Computed values

## amorphous SiO2 with 4.1 OH per 100 Å² of surface, reaction benzotriazole → C6H4N3* + H* (by N-H scission, opening one of the surface's Si-O bonds), slab cell with a surface area of 1.45 nm²
r2SCAN+rVV10 results
remark: this method missed its lab check on barriers; one patch of a glass that a learned potential made; the slab has a lower form
reaction barrier from the adsorbed state: 1.85 eV
ΔETS (vs. separated reactants): 0.41 eV

## Si(100) (2×1) reconstructed surface with every dimer atom capped by one H, reaction Si-H* + Ru(EtCp)(dmpd) → Si-Ru(EtCp)* + Hdmpd (Ru(EtCp)(dmpd) = (2,4-dimethylpentadienyl)(ethylcyclopentadienyl)ruthenium), slab cell with a surface area of 1.18 nm²
r2SCAN+rVV10 results
remark: this method missed its lab check on barriers; crowded by its periodic images
reaction barrier from the adsorbed state: 1.64 eV
ΔETS (vs. separated reactants): 1.02 eV